First-principles data

a free-standing (111) film of 5 cation layers cut from monoclinic (P21/c) Hf0.5Zr0.5O2, Hf and Zr in alternate planes, with 4 HF taken up on each face per 49 Å² cell | r²SCAN+rVV10 (remark: not checked against measurements; sensitive to the arrangement of H) | mean bond length of O bound to 4 cations (at the face with the higher vacuum level): 2.19 Å | mean Bader charge of O bound to 4 cations (at the face with the higher vacuum level): -1.35 e | mean bond length of OH bound to 2 cations (at the face with the higher vacuum level): 2.12 Å | mean Bader charge of OH bound to 2 cations (at the face with the higher vacuum level): -0.64 e | mean bond length of OH bound to 3 cations (at the face with the higher vacuum level): 2.24 Å | mean Bader charge of OH bound to 3 cations (at the face with the higher vacuum level): -0.67 e